- hexagonal ScPdSn [P-62m, no. 189]: r²SCAN ħω_p 2.92 eV, r.m.s. Fermi speed 4.77 ×10⁵ m/s, ρλ 28.3 ×10⁻¹⁶ Ω m², min. plasma freq. 1.27 eV, Drude plasma energy (maximum over directions) 4.73 eV, ρλ product along the best axis 11.3 ×10⁻¹⁶ Ω m²